First-principles data

1. amorphous mixed oxide of indium, gallium and zinc in the atomic proportions 4:1:1, In atom (neighbours O at 2.09, 2.09, 2.11, 2.14 and 2.17 Å; nearest metal In at 3.14 Å; 2.36 Å from the defect) at an O vacancy (charge +1; the missing O was bonded to 3 In and 2 Zn; nearest metals In at 2.4 Å, Zn at 2.4 Å, In at 2.5 Å, Zn at 2.5 Å and In at 2.6 Å): DFT-r2SCAN (remark: a learned potential made the glass; it may ionize in a larger cell; this form is never the stable one in HSE06) atomic s spin population ρ<sub>s</sub> in the PAW sphere 0.003 electrons, p contribution to the atom's net spin in its projector augmented-wave (PAW) sphere 0.001 electrons, d spin density integrated over the atom's PAW sphere 0.001 electrons
2. near-interface oxygen vacancy in a-SiO<sub>2</sub>/a-InGaZnO<sub>4</sub>, structural model 2, 1.8 Å into the amorphous SiO2 from interface 2, at a site bonded to 1 In + 1 Si: HISS (remark: one site in one model; not converged with the cell's size; the same calculation in HSE06 missed its lab check) U_eff (q = +1) -1.06 eV
3. gaseous Co(C2H4), name: (ethylene)cobalt: CCSD(T)//ωB97X-D3(BJ) (remark: not checked against measurements; a ground state's spin is unsure) ionisation energy (vertical) 6.16 eV, adiabatic ionization potential 6.21 eV, vertical electron affinity (VEA) 0.52 eV, adiabatic electron affinity (EA_a) 0.56 eV, VDE of the anion 0.57 eV
4. AlCl3 on AlN(10-10) (F on every top Al, H on every top N, one each), molecularly adsorbed at 1.08 per nm²: rev-vdW-DF2//r2SCAN+rVV10 (remark: not checked against measurements; counts from the monomer, though the vapour can be largely dimers) energy of adsorption, negative when adsorption is favorable -1.15 eV
5. Ir(CO)<sub>2</sub>* → Ir(CO)* + CO* on Ir(111): RPBE//rev-vdW-DF2 activation barrier relative to the adsorbed reactant 0.43 eV
6. CoCp2 adsorbed on bare Si(100), with buckled dimers (p(2×2)), coverage 0.85 per nm², intact: RPBE-D3//r2SCAN+rVV10 (remark: the same calculation in r2SCAN+rVV10 missed its lab check; partly dissociated, with a bond stretched by over 18%) energy of adsorption, negative when adsorption is favorable -2.11 eV
7. hafnon (HfSiO<sub>4</sub>), interstitial hydrogen, net spin 1 μB at charge 0 and 0 μB at charge -1: DFT-HSE06 (remark: one charge is never the lowest (negative U)) ε(-/0) − E<sub>v</sub> 3.40 eV, E<sub>c</sub> − ε(-/0) 3.84 eV
8. GaN with dual cation substitution by Mg (8.33%) and Nb (4.17%) in the layered-hexagonal (h-BN-type) phase, layers held planar, stress-free, one quasi-random Ga42Mg4Nb2N48 cell: DFT (LDA) (remark: not checked against measurements) unit-cell dimension a 3.311 angstrom, c 4.630 angstrom